Calculated properties

SnMg2GeAs2P2 [C2] | SCAN+rVV10 | V/N 24.5 Å³/atom
FrRuF6 [R-3m] | r2SCAN+rVV10 | V/N 18.4 Å³/atom